At the ωB97X-D3(BJ) level, gaseous GeBr3I⁻ (doublet, anion of: tribromoiodogermane) shows a maximum Hirshfeld N<sub>α</sub> − N<sub>β</sub> on one Br atom of 0.21 and an I Hirshfeld spin population of 0.35.